transition-state theory on HSE06-D3(BJ)//r2SCAN+rVV10 predicts that the etch step (*N)2(*NH)GeF + HCl(g) → (*N)2GeClF···*NH2 (HCl adding across the Ge-N back bond (to *NH); Ge in place of the reacting Si atom) on (0001) surface of β-Si3N4 terminated by NH2 (6.0 nm⁻²) and NH (6.0 nm⁻²) (simulation box with 1.50 nm² in-plane area) (remark: r2SCAN+rVV10 missed its lab check on barriers; a higher saddle may lie on the way; a proton is already shared or passed in the adsorbed state) has a log10 of the elementary-step rate constant in s⁻¹ from the adsorbed state at T = 25 °C of -7.1, a log10 of the elementary-step rate constant in s⁻¹ from the adsorbed state at T = 250 °C of 1.6 and a log10 of the elementary-step rate constant in s⁻¹ from the adsorbed state at T = 600 °C of 6.3.

transition-state theory on ωB97M-V//r2SCAN+rVV10 with a CCSD(T) cluster correction gives the reaction O-Si(nPr)Cl2* + H2O + H2O → O-Si(nPr)Cl(OH)* + HCl + H2O (co-reactant's ligand exchange; following O-H* + Si(nPr)Cl3 → O-Si(nPr)Cl2* + HCl; the grafted Si is bonded to one O of the surface) on silanol-terminated SiO2(101) in the α-cristobalite structure, αOH = 4.9 OH/nm² (single silanols only) (slab model with a 1.63 nm² lateral cell) (remark: r2SCAN+rVV10 missed its lab check on barriers; a higher saddle may lie on the way; a lower path may exist) a log10 k_ads→TS (k in s⁻¹) at 100 °C of 1.6, a log10 k_ads→TS (k in s⁻¹) at 200 °C of 4.1, a log10 k_ads→TS (k in s⁻¹) at 300 °C of 5.8 and a log10 k_ads→TS (k in s⁻¹) at 400 °C of 7.0.

transition-state theory on rev-vdW-DF2//r2SCAN+rVV10 gives the reaction H2O(g) → OH* + H* (dissociative adsorption; OH goes to the Si atom and H to the Ge atom) at the two atoms of one dimer (bare Si and bare Ge) on otherwise H-covered Si(001)-2×1 (2.36 nm² cell) (remark: r2SCAN+rVV10 missed its lab check on barriers) a log10 k_ads→TS (k in s⁻¹) at 800 °C of 11.3 and a log10 k_ads→TS (k in s⁻¹) at 1000 °C of 11.5.

transition-state theory on HSE06-D3(BJ)//r2SCAN+rVV10 predicts that the reaction BCl3(g) → BCl2* + Cl* (dissociative adsorption; BCl2 goes to the Si rest atom and Cl to the Si adatom) at an adatom and the nearest rest atom (bare Si and bare Si) on clean Si(111)-2×2 with adatoms (simulation box cross-sectional area: 1.54 nm2) (remark: r2SCAN+rVV10 missed its lab check on barriers) has a log10 surface reaction rate constant (s⁻¹, from the adsorbed state, 400 °C) of 11.0, a log10 surface reaction rate constant (s⁻¹, from the adsorbed state, 600 °C) of 11.4, a log10 surface reaction rate constant (s⁻¹, from the adsorbed state, 800 °C) of 11.6 and a log10 surface reaction rate constant (s⁻¹, from the adsorbed state, 1000 °C) of 11.8.

transition-state theory on HSE06-D3(BJ)//r2SCAN+rVV10 with a ωB97M-V cluster correction predicts that the reaction Ge-H* + MoO2Cl2 → Ge-MoO2Cl* + HCl (ligand exchange on a hydrogen-ended surface) on Ge(100)-(2×1), with one H on each dimer atom (1.28 nm² cell) (remark: not checked against measurements) has a log10 k_ads→TS (k in s⁻¹) at 300 °C of 1.9 and a log10 k_ads→TS (k in s⁻¹) at 400 °C of 3.6.

transition-state theory on r2SCAN+rVV10 gives the reaction O-H* + Hf(NMe2)4 → O-Hf(NMe2)3* + HNMe2 (first ligand exchange) on 4H-SiC(0001), with one OH on each top Si atom (0.98 nm² cell) (remark: this method missed its lab check on barriers; a barrierless path may exist; a lower path may exist; on the hexagonally stacked one of this polytype's two terraces) a log10 k_ads→TS (k in s⁻¹) at 100 °C of 11.5, a log10 k_ads→TS (k in s⁻¹) at 200 °C of 11.8, a log10 k_ads→TS (k in s⁻¹) at 300 °C of 12.0 and a log10 k_ads→TS (k in s⁻¹) at 400 °C of 12.1.